1. gaseous HONO⁺, doublet, cation of: nitrous acid: ωB97X-D3(BJ) Hirshfeld charge of the OH group 0.40 e, Hirshfeld partial charge on nitrogen 0.37 e, Hirshfeld charge q of the O atom without O–H bonds 0.23 e, Hirshfeld group spin population ρ_spin(OH) 0.18, Hirshfeld ρ_s(N) 0.38, Hirshfeld spin population on the O atom not bonded to H 0.44